Computed values

Crystal	Symmetry	Case	Method	Remark	Result
BaNiS2	P4/nmm	-1% uniaxial strain parallel to [001]	GGA-PBE	-	N(E) within ~0.2 eV of EF 0.498 states/eV per atom; strain energy 0.794 meV atom⁻¹; uniaxial stress (tension positive) -1.037 GPa
LuPdIn	P-62m	+1% biaxial strain parallel to (0001)	GGA-PBEsol	-	N(E) within ~0.2 eV of EF 0.634 states/eV per atom; ⟨σ∥⟩ (tension positive) 1.372 GPa
TaS2	-	isolated sheet	GGA-PBE	-	N(E) within ~0.2 eV of EF 0.759 states/eV per atom
CaMoO3	Pm-3m	pressurized to 20 GPa	r²SCAN	-	N(E) within ~0.2 eV of EF 0.311 states/eV per atom
half-Heusler MgAuSn	-	pressurized to 6 GPa	PBE+D3(BJ)	-	N(E) within ~0.2 eV of EF 0.310 states/eV per atom; mean Fermi velocity ⟨vF⟩ 11.04 10⁵ m/s
nisbite (NiSb2)	-	-	r2SCAN+rVV10	-	N(E) within ~0.2 eV of EF 0.387 states/eV per atom
KCuInS3	Imm2	-	PBE+D3(BJ)	-	N(E) within ~0.2 eV of EF 0.374 states/eV per atom
AgZrS2	R3m	using the LiZrS2 cell parameters	GGA-PBEsol	-	N(E) within ~0.2 eV of EF 0.369 states/eV per atom; mean Fermi velocity ⟨vF⟩ 4.961 10⁵ m/s
Heusler Ni2MgSn	-	-	GGA-PBEsol	-	N(E) within ~0.2 eV of EF 0.519 states/eV per atom; mean Fermi velocity ⟨vF⟩ 6.333 10⁵ m/s
CsCl-type RuSi	Pm-3m	-	LDA	doubtful	N(E) within ~0.2 eV of EF 0.133 states/eV per atom
MnSnNP	P3m1	+0.5% uniaxial strain parallel to [1-100]	GGA-PBE	-	N(E) within ~0.2 eV of EF 0.497 states/eV per atom; mean Fermi velocity ⟨vF⟩ 3.201 10⁵ m/s; spin polarisation of the electronic states near the Fermi level -21.46 %; largest local spin magnetic moment μ_spin 2.486 μB
TaPt2Se4Te2	C2/m	on the lattice of VPt2Se4Te2	GGA-PBEsol	-	N(E) within ~0.2 eV of EF 0.684 states/eV per atom